First-principles data

gaseous GeMe3(NC4H8) (name: trimethyl(pyrrolidino)germane) was studied in G0W0@ωB97X-D3(BJ)//ωB97X-D3(BJ) (remark: not checked against measurements), where its binding energy of occupied level 15 counted down from the HOMO, degenerate levels counted once equals 22.0 eV, its binding energy of occupied level 16 counted down from the HOMO, degenerate levels counted once equals 22.7 eV, its binding energy of occupied level 17 counted down from the HOMO, degenerate levels counted once equals 23.0 eV, its binding energy of occupied level 18 counted down from the HOMO, degenerate levels counted once equals 23.8 eV and its binding energy of occupied level 19 counted down from the HOMO, degenerate levels counted once equals 27.6 eV.